Calculated properties

crystal & theory & remark & result \\
\hline
the reaction SiF2CH3* → SiFCH3* + F* on Ru(0001) & rev-vdW-DF2 & this method missed its lab check & intrinsic activation energy of the surface step, from the adsorbed reactant 1.01 eV \\
the reaction C2H4* → 2 CH2* on Mo(110) & r2SCAN+rVV10//rev-vdW-DF2 & the same calculation in rev-vdW-DF2 missed its lab check & intrinsic activation energy of the surface step, from the adsorbed reactant 0.92 eV; transition-state energy referenced to the vapour-phase reactant -1.12 eV \\